Computed values

Task: estimate the r²SCAN result for amorphous SiO2/largely crystalline HfO2 with an oxide layer of 75% Ga and 25% Al (remark: a learned potential made the glass).
Answer: threshold shift 0.098 V, added thickness 2.044 Å and energy per cation from its crystalline oxide 0.319 eV

Q: What does r2SCAN+rVV10 give for β-NaFeO2-type MgSiN2(100) with a Pt(001) overlayer?
A: The spacing is 2.02 Å.

Q: What does r2SCAN with HSE06 band edges give for the largely disordered Tl3Mg/a-ZrO2 interface, interfacial oxygen 7 nm⁻² (remark: a learned potential made the glass; doubtful)?
A: The hole barrier is 3.157 eV.

Task: estimate the r2SCAN+rVV10 result for a film of P6_3/mmc InGaO3(0001) on C2/c BiO2(100).
Answer: work of separation 1.13 J/m², shortest distance across 1.84 Å and interface dipole 1.20 eV

Q: What does r2SCAN+rVV10 give for a film of Pnma Pd3B(001) on F-43m ZnTe(110)?
A: The shortest distance across is 2.47 Å and the interface dipole is 0.45 eV.

Q: What does r2SCAN with HSE06 band edges give for the Pd3Ti/a-HfO2 interface (remark: a learned potential made the glass; doubtful)?
A: The hole barrier is 3.633 eV.

Q: What does r2SCAN+rVV10 give for Pnma Cd2GeAs4(100) on P63mc ZnS(10-10) [4H polytype]?
A: The work of separation is 1.00 J/m², the shortest distance across is 2.44 Å and the interface dipole is -0.32 eV.

Q: What does r2SCAN+rVV10 give for Pm-3m LuPd(111) on C2/m As2Te3(100)?
A: The shortest distance across is 2.52 Å and the interface dipole is -1.48 eV.

Task: estimate the a dielectric-dependent hybrid with spin–orbit coupling result for the β-Al0.75In0.5Ga0.75O3/β-Al1.25In0.25Ga0.5O3 heterojunction on a (−201) β-Ga2O3 substrate.
Answer: electron barrier from the first layer into the second 0.550 eV, computed first layer's gap 4.969 eV and computed second layer's gap 5.958 eV

Task: estimate the r²SCAN result for a 4H-SiC channel with an a-Mg0.8In0.2O1.1 dielectric (remark: a learned potential made the glass).
Answer: insulator density 3.938 g/cm³ and insulator's optical permittivity 3.263

Q: What does r2SCAN+rVV10 with HSE06 band edges give for a Fm-3m TaC(100) contact to Pmn2_1 Cu3PSe4(010) (remark: this method failed a lab check: a barrier's change between two metals on one substrate)?
A: The electron barrier is 0.55 eV and the hole barrier is 0.52 eV.

Q: What does HSE06 give for palladium substitution for titanium at the TiSi(010)/Si(110) interface (1.59×10¹⁴ per cm²) (remark: another sort of site lies lower; a nearly equal site gives another shift; the contact is strongly strained; an idealized interface; the same calculation in r2SCAN failed its lab check)?
A: The segregation energy (from the interior of TiSi) is -0.80 eV.

Q: What does r²SCAN give for TiCu2Al on α-Ga2O3(0001)?
A: The interface energy is -1.83 J/m².

Q: What does r2SCAN with HSE06 band edges give for AgZn on 6H-SiC(0001) (remark: this method failed its lab check)?
A: The electron barrier is 1.10 eV and the hole barrier is 1.81 eV.

Task: estimate the r²SCAN result for HfB2 on SiGe(001).
Answer: interface energy 2.05 J/m²

Q: What does r²SCAN give for largely disordered BeTa on amorphous Al2O3 with 7 O/nm² between them (remark: a learned potential made the glass)?
A: The work function of the parted electrode is 4.225 eV.

Q: What does r2SCAN+rVV10 with HSE06 band edges give for Pbcm PbO(100) covered by R3m InSe(0001)?
A: The valence offset (film less substrate) is -0.05 eV and the conduction offset (film less substrate) is -1.82 eV.

Q: What does r2SCAN+rVV10 give for Al2O3(11−20) (corundum type) with an Ir(001) overlayer (remark: this method failed a lab check: a work of adhesion's change between two substrates)?
A: The work of separation is 1.96 J/m², the work of adhesion (at most twice the metal's surface energy) is 1.96 J/m² and the contact angle is 117 degrees.

Q: What does r²SCAN give for amorphous Sm0.9Al0.1O1.09N0.27 on GaAs (remark: a learned potential made the glass; this method failed its lab check)?
A: The insulator density is 6.760 g/cm³ and the insulator's optical permittivity is 4.451.

Q: What does r2SCAN+rVV10 give for a film of Pm-3m MgPd(110) on Cmcm InVO4(001) (remark: this method failed a lab check: work of separation)?
A: The work of separation is 1.88 J/m².

Task: estimate the r2SCAN+rVV10 with HSE06 band edges result for P4_2/mnm MgF2(100) covered by Fm-3m PbSe(100).
Answer: valence offset (film less substrate) 6.75 eV

Q: What does r2SCAN+rVV10 give for a film of P-4m2 CdZnTe2(112) [zincblende (110)] on Ia-3 Dy2O3(110)?
A: The work of separation is 0.59 J/m², the shortest distance across is 1.98 Å and the interface dipole is 1.71 eV.

Q: What does r2SCAN+rVV10 with HSE06 band edges give for Cmcm InI(010) on I4/mmm Ca4Sb2O(001)?
A: The valence offset (film less substrate) is -0.47 eV and the conduction offset (film less substrate) is -0.42 eV.

Q: What does HSE06 with spin–orbit coupling give for the Si1−xGex (x = 0.59375)/Si heterojunction on a (001) Si substrate?
A: The electron barrier from the first layer into the second is -0.210 eV, the hole barrier from the first layer into the second is 0.619 eV, the computed first layer's gap is 0.713 eV and the computed second layer's gap is 1.123 eV.

Q: What does r2SCAN+rVV10 give for a film of Fm-3m BaF2(110) on monolayer MoTe2 (remark: this method missed its lab check)?
A: The static permittivity of the film's bulk crystal along the normal is 7.33 and the electronic permittivity of the film's bulk crystal along the normal is 2.30.

Q: What does r2SCAN with HSE06 band edges give for Si(100) covered by RhSi, with Sr segregated at the interface (remark: this method failed its lab check)?
A: The electron barrier is 0.48 eV and the hole barrier is 0.64 eV.

Q: What does r²SCAN give for Se in place of Si at the interface of NiSi(100) on Si(111) (1.3×10¹⁴ per cm²) (remark: the contact is strongly strained; an idealized interface; this method failed its lab check)?
A: The segregation energy (from the interior of Si) is -1.41 eV, the segregation energy (from the interior of NiSi) is -1.12 eV and the partition energy (inside NiSi less inside Si) is -0.29 eV.

Q: What does r2SCAN+rVV10 give for a film of P2_1/c BaO2H2(001) on R3m GeTe(11-20)?
A: The work of separation is 0.47 J/m², the shortest distance across is 1.75 Å and the interface dipole is -1.12 eV.

In experiments on the interface of GaN with Si3N4, the valence band offset is 0.6 eV (Si3N4's edge is the higher, MBE film, in situ XPS).
Task: estimate the r2SCAN with dielectric-dependent hybrid r2SCAN band edges result for amorphous Si3N4 on GaN(0001) (remark: this method missed its lab check).
Answer: hole barrier -0.69 eV and photoemission threshold 5.50 eV

Q: What does r²SCAN give for amorphous Ge0.6Hf0.4O2 on GaN (remark: a learned potential made the glass)?
A: The insulator density is 5.811 g/cm³ and the insulator's optical permittivity is 3.261.

Q: What does r2SCAN+rVV10 give for P63mc CdS(11-20) on Fm-3m TbN(100)?
A: The work of separation is 0.78 J/m², the shortest distance across is 2.40 Å and the interface dipole is 1.84 eV.

Task: estimate the r²SCAN result for InAlP2(001) covered by Na.
Answer: interface energy -0.39 J/m²